Computed values

PET-OMat-S (machine-learned potential) gives Mo3Cr2C2N3 [I4mm] an E_form of -0.14 eV/atom. DFT-r2SCAN gives Co₂FePtNi₂ [#99] a net spin moment of 1.43 μ_B/atom.